First-principles data

Formula; Space group; Case; Functional; Result
ScNiO₃; Pnma; FM; PBEsol; formation energy per atom -2.24 eV atom⁻¹
NaBe₄As₂P; C2/m; -; SevenNet-0 (machine-learned potential); average volume per atom 15.2 Å³ per atom
C₇H₈Se; P2₁; at 2 gigapascals; rVV10; average volume per atom 9.3 Å³ per atom
CS₂; Cmce; -; HSE06+D3; maximum first-shell bond length around carbon 1.543 Å